According to r²SCAN+DMFT at 600 K, the strontium nickel niobium oxide Sr2NiNbO6 (space group I4/m, #87) (double counting: following, kelvin: 600) has a spectral weight on magnetic ions normalised to the total at the poorer edge of the DMFT energy gap, assigned 0 if there is no gap or a broad band sets it of 0.00 %. At the r2SCAN level, a C interstitial in palladium zinc arsenide Pd30Zn4As (space group C2/m, #12) shows a binding energy E_b of one inserted C atom of -0.45 eV, a volume change on inserting one C atom of 10.9 Å³ and a M_tot(host cell + one C atom) − M_tot(host cell) of -3.57 μB.